Simulation summary

TiN(100) (clean surface), Mo(CO)6 adsorbed on a full inhibitor layer of pyrrole (bound by pyrrole → C4H4N* + ½ H2; 3.9 per nm²), 1.78 nm² supercell by r2SCAN+rVV10 (remark: the inhibitors move aside, over an unknown barrier) -> minimum O(molecule)–Ti(surface) distance 2.26 angstrom, height of the precursor Mo atom above the topmost heavy atom of the undisturbed layer 0.4 angstrom, total Bader charge of the adsorbed molecule -0.11 e